| Crystal | Symmetry | Case | Method | Remark | Result |
|---|---|---|---|---|---|
| Ag1 I5 Na4 | R-3m | neutral Vac_Na center (site 2 of 2), 30-atom host supercell | WC | doubtful: the moment doesn't fit the electron count, so bands are partly filled on this k-mesh | net spin moment of the cell 0.769 μB; largest spin moment on one atom 0.112 μB |
| Br4 O1 Tl1 W1 | C2/m | neutral Vac_Br center (site 1 of 2), 28-atom host supercell | r²SCAN+rVV10 | - | mean outward shift of the defect site's first shell of neighbours 0.369 Å; largest shift of a host atom 0.370 Å |
| KAu3Sn3 | Pmmn | - | r²SCAN+SOC | - | density of states within about 0.4 eV of the Fermi level 0.324 states/eV per atom |
| Al3 V2 | P4132 | (001) face, 6.6 Å thick layer | DFT (LDA) | doubtful: it includes the strain energy of another functional's geometry | surface energy 1.99 J/m2 |